[r2SCAN meta-GGA] Y₂Ir₃Rh (space group R3̄m): energy of formation = -0.86 eV/atom